orthorhombic InGa2As2Sb in #44, ε_biax = +1% in the (001) plane / DFT-PBEsol / volume per atom: 26.5 A^3/atom
GeSi2N4 in Pm / optB88-vdW / volume per atom: 11.4 A^3/atom
trigonal ZrVS4 in #164 / PBE+D3(BJ) / volume per atom: 19.0 A^3/atom
Ge2Sb2Se2Te3 in Cm, -2.4% biaxial strain in the (001) plane / DFT-PBEsol / volume per atom: 27.0 A^3/atom
monoclinic Ga7P4Sb3 in #8, Cm configuration, 33% heteroatomic pairs / PET-OMAD-S+D3(BJ) (machine-learned potential) / volume per atom: 22.6 A^3/atom
rhombohedral ScBi2FeO6 in #146, ε_biax = -1% in the (0001) plane / PET-OMat-S (machine-learned potential) (remark: not the ground state) / volume per atom: 13.3 A^3/atom
tetragonal BaSrBiCl in #123 / BLYP / volume per atom: 41.3 A^3/atom
rhombohedral ordered In0.75Al0.25N in #160 / CHGNet 0.3.0+D3(BJ) (machine-learned potential) / volume per atom: 14.3 A^3/atom